Simulation summary

the reaction Ir(MeCp)(chd)* + O* → Ir(cyclo[C(CH2)CHCHCHCH])(chd)* + OH* on Ir(111) (chd: 1,3-cyclohexadiene) was studied in harmonic transition-state theory on optB88-vdW//rev-vdW-DF2 (remark: the same calculation in rev-vdW-DF2 missed its lab check on barriers; an adsorbate's ring lies on the surface, and has nearly left its metal), where its lg(k_rev/s⁻¹) at 300 °C, site-normalised, unit coverages equals -15.3.

the elementary reaction HCN* → CH* + N* on Si-terminated WSi₂(112) (tetragonal phase) at a preadsorbed Si coverage of 14.5 nm⁻² (lateral cell area: 1.24 nm²) was studied in harmonic transition-state theory on r2SCAN+rVV10//rev-vdW-DF2 (remark: the same calculation in rev-vdW-DF2 missed its lab check on clean surfaces' barriers; the surface itself rearranges; the search may have missed a lower arrangement of the layer), where its lg(k_rev/s⁻¹) at 300 °C, site-normalised, unit coverages equals -7.3 and its log₁₀ of the surface reaction probability per collision from the gas phase at 300 °C equals 0.0.

the reaction Al(C2H5)(Cp)* → Al(C2H5)* + (Cp)* on Al/Ru-terminated RuAl(110) was studied in harmonic transition-state theory on optB88-vdW//rev-vdW-DF2 (remark: the same calculation in rev-vdW-DF2 missed its lab check on barriers), where its lg(k_rev/s⁻¹) at 300 °C, site-normalised, unit coverages equals 9.2.

Within harmonic transition-state theory on r2SCAN+rVV10//rev-vdW-DF2, the reaction Al(C2H5)2* + ZrF4* → Al(C2H5)2F* + ZrF3* on Al-terminated D023-ZrAl3(110) (remark: the same calculation in rev-vdW-DF2 missed its lab check on barriers; a reactant or product has no intact minimum) is found to have a lg(k_rev/s⁻¹) at 300 °C, site-normalised, unit coverages of 9.2.

the surface reaction SiHI₂(a) → SiI₂(a) + H(a) on the Si termination of HfSi(210) (unit cell axes b < c < a) was studied in harmonic transition-state theory on optB88-vdW//rev-vdW-DF2 (remark: the same calculation in rev-vdW-DF2 missed its lab check on barriers), where its lg(k_rev/s⁻¹) at 300 °C, site-normalised, unit coverages equals 10.4.

Within harmonic transition-state theory on r2SCAN+rVV10//rev-vdW-DF2, the reaction SiH3Cl* → SiH3* + Cl* on Ni/Si-terminated NiSi(111) precovered with 1.9 (Cp) per nm² (1.54 nm² cell) (remark: the same calculation in rev-vdW-DF2 missed its lab check on clean surfaces' barriers) is found to have a lg(k_rev/s⁻¹) at 300 °C, site-normalised, unit coverages of -2.2 and a log10 of the unblocked reaction probability per gas-surface encounter at 300 °C (no blocking by the layer) of -0.3.

Within harmonic transition-state theory on RPBE//rev-vdW-DF2, the reaction AlH(CH₃)₂* → AlH(CH₃)* + CH₃* on Al-terminated θ-CuAl₂(001) precovered with 2.2 hfac per nm² (1.83 nm² cell, hfac: hexafluoroacetylacetonate) (remark: the layer rearranges into a lower form than its reference; the surface itself rearranges; counts from the reactant's rearranged layer; the search may have missed a lower arrangement of the layer) is found to have a lg(k_rev/s⁻¹) at 300 °C, site-normalised, unit coverages of 3.8.

Within harmonic transition-state theory on r2SCAN+rVV10//rev-vdW-DF2, the reaction TaCp(CO)2* → TaCp(CO)* + CO* on N-terminated ε-TaN(10-11) (remark: the same calculation in rev-vdW-DF2 missed its lab check on barriers) is found to have a lg(k_rev/s⁻¹) at 300 °C, site-normalised, unit coverages of 7.7.

Within harmonic transition-state theory on r2SCAN+rVV10//rev-vdW-DF2, TaF₅* → TaF₄* + F* on Si-terminated TaSi₂(101̄2) with 15.7 Si/nm² preadsorbed (lateral cell area: 1.53 nm²) (remark: the same calculation in rev-vdW-DF2 missed its lab check on clean surfaces' barriers; the surface itself rearranges; the layer rearranges into a lower form than its reference; the layer has a lower arrangement that the search missed; the layer is metastable) is found to have a lg(k_rev/s⁻¹) at 300 °C, site-normalised, unit coverages of 11.2.

the reaction SiH3CH3* → CH3* + SiH3* on Si-terminated PtSi(011) (axes b < a < c) precovered with 15.8 Si per nm² (lateral cell area: 1.58 nm²) was studied in harmonic transition-state theory on r2SCAN+rVV10//rev-vdW-DF2 (remark: the same calculation in rev-vdW-DF2 missed its lab check on clean surfaces' barriers; the surface itself rearranges; the layer rearranges into a lower form than its reference; the search may have missed a lower arrangement of the layer), where its lg(k_rev/s⁻¹) at 300 °C, site-normalised, unit coverages equals -15.0.

scission of surface-bound CCCHCHCC into surface-bound CHCHCC and C2 on the Si/Ti termination of Ti₅Si₃(0001) was studied in harmonic transition-state theory on RPBE//rev-vdW-DF2 (remark: the program warned about an electronic state; an adsorbed atom has sunk below the surface), where its lg(k_rev/s⁻¹) at 300 °C, site-normalised, unit coverages equals -12.1.

Within harmonic transition-state theory on RPBE//rev-vdW-DF2, the surface reaction Si₂H₆(a) → 2 SiH₃(a) on Si-terminated NbSi₂ (101̄2) precovered with 13.7 Si per square nanometre (lateral cell area: 1.53 nm²) (remark: the layer has a lower arrangement that the search missed) is found to have a lg(k_rev/s⁻¹) at 300 °C, site-normalised, unit coverages of -7.8 and a log₁₀ of the surface reaction probability per collision from the gas phase at 300 °C of -16.0.

Within harmonic transition-state theory on r2SCAN+rVV10//rev-vdW-DF2, the reaction Ni(dmap)2* → Ni(CH3N(CH3)CH2C(CH3)O)(dmap)* + H* on Al-terminated Ni2Al3(10-11) (dmap: 1-dimethylamino-2-propoxide) (remark: the same calculation in rev-vdW-DF2 missed its lab check on barriers; a bond is so stretched that an adsorbate may be little more than its pieces) is found to have a lg(k_rev/s⁻¹) at 300 °C, site-normalised, unit coverages of 3.3.

Al(CH₃)₃Cl* → Al(CH₃)₂Cl* + CH₃* on Al-terminated NiAl(100) was studied in harmonic transition-state theory on rev-vdW-DF2 (remark: this method missed its lab check on barriers), where its lg(k_rev/s⁻¹) at 300 °C, site-normalised, unit coverages equals 3.0.

Within harmonic transition-state theory on rev-vdW-DF2, the reaction Ru(cymene)(chd)* → Ru(cyclo[CH2CHCHCHCHCH])(cymene)* + H* on Ru(0001) (chd: 1,3-cyclohexadiene, cymene: p-cymene) (remark: this method missed its lab check on barriers; an adsorbate's ring lies on the surface, and has nearly left its metal) is found to have a lg(k_rev/s⁻¹) at 300 °C, site-normalised, unit coverages of -16.7.

the surface reaction Zn(Me-amd)(C₂H₅)* ⟶ Zn(C₂H₅)* + Me-amd* on a Ni(111) slab (Me-amd: N,N'-dimethylacetamidinate) was studied in harmonic transition-state theory on rev-vdW-DF2 (remark: this method missed its lab check on barriers; no saddle was found on the path), where its lg(k_rev/s⁻¹) at 300 °C, site-normalised, unit coverages equals 9.1 and its log₁₀ of the surface reaction probability per collision from the gas phase at 300 °C equals 0.0.

Within harmonic transition-state theory on r2SCAN+rVV10//rev-vdW-DF2, the reaction MoH2Cp2* + O* → MoH2(Cp)* + cyclo[CH(O)CHCHCHCH]* on Mo(111) (remark: the same calculation in rev-vdW-DF2 missed its lab check on barriers; the barrier may be far too high, as the path may not begin at the reactant's lowest pose; DFT didn't follow the whole path) is found to have a lg(k_rev/s⁻¹) at 300 °C, site-normalised, unit coverages of 1.5.

Within harmonic transition-state theory on RPBE//rev-vdW-DF2, the reaction Rh(EtCp)(cod)* + O* → Rh(cyclo[C(CHCH3)CHCHCHCH])(cod)* + OH* on Rh(100) (cod: 1,5-cyclooctadiene) (remark: an adsorbate's ring lies on the surface, and has nearly left its metal) is found to have a lg(k_rev/s⁻¹) at 300 °C, site-normalised, unit coverages of 0.2.

Within harmonic transition-state theory on optB88-vdW//rev-vdW-DF2, SiH₄(ads) → SiH₃(ads) + H(ads) over EtCp-precovered (1.9 per nm²) Co/Si-terminated CoSi(100) (lateral cell area: 1.56 nm²) (remark: the same calculation in rev-vdW-DF2 missed its lab check on clean surfaces' barriers; the saddle has no imaginary mode on a rigid slab; the saddle is mainly another motion than the bond's breaking) is found to have a lg(k_rev/s⁻¹) at 300 °C, site-normalised, unit coverages of 9.9 and a log10 of the unblocked reaction probability per gas-surface encounter at 300 °C (no blocking by the layer) of 0.0.

Within harmonic transition-state theory on optB88-vdW//rev-vdW-DF2, the elementary step *Si₂H₆ → *SiH₃SiH₂ + *H on Si-terminated C54-TiSi₂(111) in the presence of 1.7 preadsorbed C₆H₆ per nm² (lateral cell area: 1.82 nm²) (remark: the same calculation in rev-vdW-DF2 missed its lab check on clean surfaces' barriers) is found to have a lg(k_rev/s⁻¹) at 300 °C, site-normalised, unit coverages of 9.9 and a log10 of the unblocked reaction probability per gas-surface encounter at 300 °C (no blocking by the layer) of 0.0.

Within harmonic transition-state theory on RPBE//rev-vdW-DF2, the dissociation of Si(CH₃)₃(OC(CH₃)(CHC(CH₃)(O)))* into Si(CH₃)₂(OC(CH₃)(CHC(CH₃)(O)))* and CH₃* on Co(0001) (remark: DFT didn't follow the whole path) is found to have a lg(k_rev/s⁻¹) at 300 °C, site-normalised, unit coverages of -0.5 and a log₁₀ of the surface reaction probability per collision from the gas phase at 300 °C of -29.3.

the reaction Al(CH3)3* → Al(CH3)2* + CH3* on Al-terminated Al3Ti(110) precovered with 15.0 F per nm² (1.4 nm² cell) was studied in harmonic transition-state theory on RPBE//rev-vdW-DF2 (remark: the surface itself rearranges; the layer rearranges into a lower form than its reference; the layer has a lower arrangement that the search missed; the saddle has no imaginary mode on a rigid slab; may include a further rebuilding of the surface; the saddle is mainly another motion than the bond's breaking), where its lg(k_rev/s⁻¹) at 300 °C, site-normalised, unit coverages equals -8.3.

the reaction HBr* → Br* + H* on Hf/N-terminated HfN(100) was studied in harmonic transition-state theory on r2SCAN+rVV10//rev-vdW-DF2 (remark: the same calculation in rev-vdW-DF2 missed its lab check on barriers; probably too high; no saddle, as the path falls straight to the products; a reactant or product has no intact minimum), where its lg(k_rev/s⁻¹) at 300 °C, site-normalised, unit coverages equals -10.9.

the elementary step SiH₂Cl₂* → SiHCl₂* + H* on the Si termination of Mo₃Si(110) at 14.8 nm⁻² F precoverage (lateral cell area: 1.35 nm²) was studied in harmonic transition-state theory on r2SCAN+rVV10//rev-vdW-DF2 (remark: the same calculation in rev-vdW-DF2 missed its lab check on clean surfaces' barriers; the surface itself rearranges; the layer rearranges into a higher form than its reference, and a lower one may exist; the layer rearranges into a lower form than its reference; the layer has a lower arrangement that the search missed; counts from the reactant's rearranged layer; may include a further rebuilding of the surface), where its lg(k_rev/s⁻¹) at 300 °C, site-normalised, unit coverages equals -2.2.